DFT results

indium monophosphide, Si–O complex (Si_In–O_P), net charge +2 e by r2SCAN (remark: such values missed their lab check, which had only other elements; one k-point can split like atoms by about 0.3 eV) -> initial-state In 3d binding-energy shift from the perfect crystal (mean over 2 atoms 4.2 Å from the defect's centre) 0.53 eV, initial-state P 2p binding-energy shift from the perfect crystal (mean over 2 atoms 4.7 Å from the defect's centre) 0.58 eV, initial-state In 3d binding-energy shift from the perfect crystal (mean over 2 atoms 4.9 Å from the defect's centre) 0.42 eV